{"compound": "trigonal LaYSn2Sb2O12", "space_group": "#157", "method": "WC", "remark": "doubtful: it includes the strain energy of another functional's geometry", "mixing energy relative to LaSnSbO6 and YSnSbO6 in the P-31m structure [meV/atom]": -0.589}